Calculated properties

formula & symmetry & system & functional & remark & result \\
\hline
gas-phase ion-pair formation e⁻ + InMe2F → InMeF⁺ + CH3⁻ + e⁻ & - & - & r2SCAN-D4//ωB97X-D3(BJ) & not checked against measurements & thermodynamic threshold energy at 0 K 9.76 eV \\
clean TiN(100) surface & - & MoO2Cl2 adsorbed on a full inhibitor layer of acetylacetone (enol) (bound by Hacac → C5H7O2* + ½ H2; 3.4 per nm²), less one molecule per cell,, slab cell with a surface area of 1.78 nm² & r2SCAN+rVV10 & it binds more strongly between the inhibitors; the adsorbed precursor is ionized, so this holds only at about one per cell & closest Cl···H contact, Cl of the molecule to H of an inhibitor 2.69 Å; height of the precursor's Mo relative to the undisturbed layer's topmost non-H atom 1.7 Å; net molecular charge in the adsorbed state (Bader partitioning) -0.71 e \\
c-Si & - & substitutional cobalt impurity, charge 0, spin 1/2, about C3v symmetry, nucleus: Si with 4 Si at 2.36 to 2.38 Å, 5.92 Å from the atom with the most spin, mean of 6 alike & DD-PBE0 on HSE06 geometries & not fully relaxed; may be spin-contaminated; the isotropic part lacks core polarization & isotropic HFCC of ²⁹Si 1.74 MHz; ²⁹Si dipolar hyperfine coupling T (A∥ = a$_{iso}$ + 2T) 1.09 MHz \\
Si0.5Ge0.5(100)-(2×1), with one H on each dimer atom, then modified (added HF: 0.8 per nm²) & - & recoil ejection of GeH2 from the surface, kick along the outward normal to the group GeH2 as a whole, which has 1 Ge-Si and 1 Ge-Ge bonds to the surface and whose Ge lies 1.38 Å below the highest atom, 1.22 nm² cell at 0 K & DFT (r2SCAN) & Bader's method divides the host's own bonds unreliably & atoms-in-molecules (AIM) charge on the kicked Ge before the impulse 0.45 e; average QTAIM charge of the Ge atoms directly bonded to it before the impulse -0.12 e; average QTAIM charge of the Si atoms directly bonded to it before the impulse 0.14 e \\
an isolated pair of neutral Si and Lu atoms & - & lowest electronic state found, relative to the separate atoms & scalar-relativistic MP2 & not checked against measurements & pair interaction energy at an interatomic distance of 1.1 Å 74.99 eV; pair interaction energy at an interatomic distance of 1.2 Å 47.83 eV; pair interaction energy at an interatomic distance of 1.3 Å 30.62 eV; pair interaction energy at an interatomic distance of 1.4 Å 19.64 eV; pair interaction energy at an interatomic distance of 1.5 Å 12.52 eV; pair interaction energy at an interatomic distance of 1.6 Å 7.789 eV \\
(110) surface of CuI & - & vacancy left by removing a top Cu atom (originally bonded to 3 I) and 1 I, A = 1.52 nm² per surface cell & ωB97M-V//r2SCAN+rVV10 & not checked against measurements; includes a rearrangement of the surface; the vacancy's form may be peculiar to r2SCAN+rVV10 & change in energy once the other metal atoms can change sites -0.46 eV \\
amorphous Ga-Zn oxide (Ga:Zn = 1:5) & - & O atom (bonded to 4 Zn; 3.21 Å from the defect) at an O vacancy holding one H (charge -1; as H on metal; the missing O was bonded to 4 Zn; nearest metals Zn at 1.8 Å, Zn at 1.8 Å, Zn at 2.2 Å, Zn at 2.7 Å and Zn at 3.3 Å) & DFT (r2SCAN) & such values missed their lab check; a learned potential made the glass; metals trap two of the electrons, and in HSE06 such forms are almost never as stable as charge +1 & oxygen-17 quadrupolar coupling C_Q -1.99 MHz; electric field gradient asymmetry parameter 0.46 \\
β-Si$_{3}$N$_{4}$(0001) with 6.0 surface NH$_{2}$ and 6.0 surface NH species per square nanometre & - & reaction N-H* + AlMe3 → N-AlMe2* + CH4 (first ligand exchange), lateral cell area of 1.50 nm² & ωB97M-V//r2SCAN+rVV10 with a CCSD(T) cluster correction & r2SCAN+rVV10 missed its lab check on barriers & E$_{a}$ from the adsorbed state 1.37 eV; transition state energy with respect to the isolated reactants -0.13 eV; E$_{b}$,rev referenced to the adsorbed products 1.42 eV \\
methylated amorphous SiO2 (a model of SiOCH), with 2.8 Si-CH3 and 1.4 OH per nm² & - & reaction O-H* + HfI4 → O-HfI3* + HI, 1.45 nm² cell, gas at 10 Pa & transition-state theory on rev-vdW-DF2//r2SCAN+rVV10 & this method missed its lab check on sticking probabilities; one patch of a glass that a learned potential made; the slab may have a lower form & Arrhenius activation energy referenced to the adsorbed state at 250 °C 0.29 eV; decadic logarithm of the rate coefficient in s⁻¹ for reaction out of the adsorbed state at 250 °C 9.8; log10(k_−1/s⁻¹) for the reverse step at 250 °C 7.7; log10 of the reaction probability per surface collision at 250 °C -1.9 \\
T-phase (P42/nmc) ZrO$_{2}$ (110) film with 4 layers of metal ions and vacuum on both sides & - & indices referred to a 3.6 × 3.6 × 5.2 Å cell, in-plane lattice parameters optimized, as-cut areas used, clean surfaces, symmetry-constrained & r2SCAN+rVV10 & the same calculation in HSE06 missed its lab check; keeps its phase only while its symmetry is held; the k-mesh can miss a band edge & ionization energy (IE) from the bulk VBM to the mean vacuum level of the two faces 8.26 eV \\
zinc blende GaP & - & sodium incorporated on the gallium sublattice, defect charge -2, concentration 1e20 cm⁻³, carrier-phonon scattering not included & HSE06 (partly with r2SCAN force constants) + T-matrix and Boltzmann transport & the same calculation in r2SCAN missed its lab check on dopants that give free carriers & κ$_{L}$ (300 K, defect mass perturbation only) 81.6 W/m·K \\
gas-phase reaction SnMe3(CF3) → SnMe2(CF3) + Me & - & - & ωB97M(2)//PBE0-D3(BJ) & - & ΔH$_{diss}$(298 K) of the bond 300.7 kJ mol⁻¹ \\
reaction Ru(PhEt)(chd)* + O* → Ru(cyclo[C(CHCH3)CHCHCHCHCH])(chd)* + OH* on Ru(10-11) & - & PhEt: ethylbenzene, chd: 1,3-cyclohexadiene & rev-vdW-DF2 & - & length of the breaking C-H bond in the transition state 1.57 Å; H···O distance in the TS geometry (bond making) 1.08 Å; abs(ν$_{imag}$) at the TS, rigid slab 409 1/cm; net adsorbate charge at the transition state from Bader analysis -0.79 e; ΔE$_{ZPE}$‡ for the forward reaction -0.15 eV \\
amorphous mixed oxide of indium, gallium and zinc in the atomic proportions 5:1:6 & - & O atom (bonded to 2 In and 2 Zn; 3.45 Å from the defect) at interstitial H (charge +1; as a hydroxyl; nearest metals In at 2.5 Å, In at 2.7 Å, In at 2.7 Å, Zn at 2.8 Å and Zn at 3.0 Å) & HSE06 on r2SCAN geometries & such values missed their lab check; a learned potential made the glass & oxygen-17 quadrupolar coupling C_Q 1.96 MHz \\
RhCl(CO)* → RhCl* + CO* on Al/Rh-terminated RhAl(110) & - & - & rev-vdW-DF2 & this method missed its lab check & energy barrier for the surface reaction from the adsorbed initial state 0.88 eV \\
indium zinc oxide (amorphous, 1 In per 5 Zn) & - & O atom (bonded to 1 In and 3 Zn; 2.74 Å from the defect) at interstitial H (charge -1; as a hydroxyl; nearest metals Zn at 2.4 Å, Zn at 2.5 Å, In at 2.6 Å, Zn at 2.7 Å and In at 2.9 Å) & DFT (r2SCAN) & such values missed their lab check; a learned potential made the glass; it may ionize in a larger cell; metals trap two of the electrons, and in HSE06 such forms are almost never as stable as charge +1 & oxygen-17 quadrupolar coupling C_Q 2.33 MHz; electric field gradient asymmetry parameter 0.63 \\
amorphous mixed oxide of indium, gallium and zinc in the atomic proportions 2:1:1 & - & O atom (bonded to 2 Ga and 2 Zn; 3.25 Å from the defect) at an O vacancy (charge 0; the missing O was bonded to 2 In and 2 Zn; nearest metals Zn at 1.6 Å, Zn at 1.9 Å, In at 2.1 Å, In at 2.5 Å and Ga at 3.4 Å) & HSE06 on r2SCAN geometries & such values missed their lab check; a learned potential made the glass & oxygen-17 quadrupolar coupling C_Q 1.96 MHz \\
OH-terminated m-HfO$_{2}$($\bar{1}$11) (terminal OH: 2.3 nm⁻², bridging OH: 2.3 nm⁻²) & - & surface Hf atom (bonded to 6 O, and to F of the adsorbate; 1.9 Å below the adsorbate-free surface's top heavy atom; one of 2 alike) beside intact adsorbed octafluorocyclobutane, coverage 0.76 × 10¹⁴ cm⁻² & HSE06 ΔSCF on r2SCAN+rVV10 geometries & its lab check passed, but had no case like this; less sure for a transition metal in a compound & Hf 4f7/2 binding energy shift relative to the substrate peak 0.22 eV \\
hydroxylated (010) surface of β-Ga$_{2}$O$_{3}$ with OH densities of 5.8 nm⁻² (terminal) and 5.8 nm⁻² (bridging) & - & surface Ga atom (bonded to 5 O; 1.9 Å below the surface's top heavy atom; one of 4 alike) & HSE06 ΔSCF on r2SCAN+rVV10 geometries & its lab check passed, but had no case like this & Ga 2p3/2 binding energy shift relative to the substrate peak 0.10 eV \\
amorphous mixed oxide of indium, gallium and zinc in the atomic proportions 1:2:1 & - & O atom (bonded to 1 In, 1 Ga and 2 Zn; 3.77 Å from the defect) at interstitial H (charge -1; as a hydroxyl; nearest metals Zn at 2.4 Å, Ga at 2.5 Å, Zn at 2.6 Å, Ga at 2.7 Å and Zn at 2.7 Å) & LAK on r2SCAN geometries & such values missed their lab check; a learned potential made the glass; it may ionize in a larger cell; metals trap two of the electrons, and in HSE06 such forms are almost never as stable as charge +1 & oxygen-17 quadrupolar coupling C_Q -2.21 MHz \\
wurtzite-structure GaN containing 12.5 at.% strontium and 12.5 at.% titanium relative to total cations & - & zero stress, single Ga$_{36}$Sr$_{6}$Ti$_{6}$N$_{48}$ SQS, lowest-energy unconstrained switching path found, 48 f.u. reversed & DFT (LDA) & not checked against measurements & polarization switching barrier 78.4 meV per formula unit \\
the gas-phase dissociation Sb(vinyl)Cl2⁻ → SbCl2⁻ + C2H3 & - & - & ωB97M-V//ωB97X-D3(BJ) & not checked against measurements; a ground state's spin is unsure & 0 K dissociation energy 2.67 eV \\
indium zinc oxide (amorphous, 1 In per 3 Zn) & - & O atom (bonded to 4 Zn; 3.35 Å from the defect) at an O vacancy holding one H (charge +1; as H on metal; the missing O was bonded to 1 In and 3 Zn; nearest metals Zn at 1.7 Å, In at 2.1 Å, Zn at 2.2 Å, Zn at 2.5 Å and Zn at 3.1 Å) & HSE06 on r2SCAN geometries & such values missed their lab check; a learned potential made the glass & oxygen-17 quadrupolar coupling C_Q -2.27 MHz \\
indium gallium oxide (amorphous, 1 In per 5 Ga) & - & O atom (bonded to 3 Ga; 2.91 Å from the defect) at interstitial H (charge -1; as a hydroxyl; nearest metals Ga at 2.4 Å, Ga at 2.7 Å, In at 2.7 Å, Ga at 2.9 Å and Ga at 3.6 Å) & DFT (r2SCAN) & not checked against measurements; a learned potential made the glass; metals trap two of the electrons, and in HSE06 such forms are almost never as stable as charge +1; includes a lasting rearrangement of the glass; without the cell's charged background, about 0.2 eV higher per unit of positive charge; with the core hole its sign may differ & O 1s binding energy shift without final-state effects, relative to the O average in the defect-free film -0.52 eV; initial-state O 1s core-level shift (CLS) from the same atom's binding energy in the pristine structure -0.33 eV \\
amorphous In-Zn oxide (In:Zn = 5:1) & - & In atom (bonded to 6 O at 2.04 to 2.49 Å), defect-free, quenched sample 1 & DFT (r2SCAN) & such values missed their lab check, which had only other elements; a learned potential made the glass & indium-115 quadrupolar coupling C_Q 240 MHz; electric field gradient asymmetry parameter 0.43 \\
amorphous mixed oxide of indium, gallium and zinc in the atomic proportions 1:1:2 & - & Ga atom (neighbours O at 1.81, 1.83 and 1.89 Å; nearest metal Zn at 2.72 Å; 2.3 Å from the defect) with the most spin in its sphere at an O vacancy (charge +1; the missing O was bonded to 1 In, 1 Ga and 2 Zn; nearest metals Zn at 2.2 Å, Ga at 2.3 Å, In at 2.5 Å, Zn at 2.7 Å and Zn at 2.9 Å) & DFT (r2SCAN) & not checked against measurements; a learned potential made the glass; this method's Ga and In couplings were 30 to 70% too small in two measured radicals; the isotropic part lacks core polarization; this form is never the stable one in HSE06 & isotropic component of the ⁶⁹Ga hyperfine coupling tensor 1588 MHz; principal value of A(⁶⁹Ga) with the smallest magnitude 1524 MHz; intermediate-magnitude principal value of the ⁶⁹Ga hyperfine tensor 1525 MHz; principal value of A(⁶⁹Ga) with the largest magnitude 1715 MHz \\
first transition state in the aqueous cleavage of the Si-Si bond of Si(OH)-Si at a corner of a ten-atom cage cut from silicon and capped with H, as on a (111) face (a cluster model of silicon) by OH⁻ & - & 3 further explicit waters, etchant at 1 mol/L, direct path with no adduct; at this point: Si-O forms, Si-Si breaks and H transfer & B3LYP-D4/C-PCM & - & internuclear distance of the scissile Si–Si bond to the leaving group 2.413 Å; imaginary frequency (absolute value) 160 1/cm; length of the partially formed Si-O bond 2.568 Å; angle of the bond being formed to the leaving-group bond 173 degrees \\
CH$_{3}$CH(CH$_{2}$)NC(CH$_{3}$)NCH(CH$_{3}$)CH$_{3}$ adsorbed on the Co/Si termination of CoSi(100) & - & - & rev-vdW-DF2 & - & net QTAIM charge on the adsorbate -1.25 e; change in work function due to adsorption of one adsorbate per 1.56 nm² -0.96 eV; harmonic ν$_{max}$ of the adsorbate 3112 1/cm \\
Na single atom + V_Te(top) + V_Te(bottom), same column, in free-standing 1H-MoTe$_{2}$ monolayer & - & - & r2SCAN+rVV10 & this method missed its lab check & binding strength at the deepest site, measured from the isolated atom (positive if bound) 2.09 eV; E$_{TS}$ (through-sheet penetration, free atom = 0) -0.36 eV; energy of the Na atom at its global minimum site, bulk Na as reference -0.96 eV; ΔE$_{TS}$ for passing through the sheet (ref. bulk Na) 0.77 eV; energy relative to an adatom on the pristine sheet at its deepest site -0.98 eV; relative energy of the pass-through transition state (zero: adatom on pristine sheet) 0.75 eV \\
rutile polymorph of TiO$_{2}$ & - & (111) film, -2% epitaxial strain, Cm phase & DFT-PBEsol & not checked against measurements; its symmetry isn't settled & strain energy relative to the unstrained cell 33.0 meV per formula unit; mean in-plane stress (positive for tension) -8.9 GPa \\
gas-phase dissociative ionization e⁻ + Ni(CNMe) → Ni + CNMe⁺ + 2 e⁻ & - & CNMe: methyl isocyanide & r2SCAN-D4//ωB97X-D3(BJ) & not checked against measurements; the double hybrid and the other functionals disagree; an electronic state is unsure & thermodynamic threshold energy at 0 K 12.99 eV \\
wurtzite GaN & P6$_{3}$mc & vacant gallium site next to arsenic incorporated on the nitrogen sublattice, N↑ − N↓ equivalent to 1 μB at q = 0 and 0 μB at q = -1 & hybrid DFT (HSE06) & the same atoms are lower as another defect; it has rearranged away from the named sites; one charge is never the lowest (negative U); such values missed their lab check & energy released on relaxing charge state 0 from the equilibrium geometry of charge state -1 to its own 1.69 eV; energy released on relaxing charge state -1 from the equilibrium geometry of charge state 0 to its own 0.89 eV \\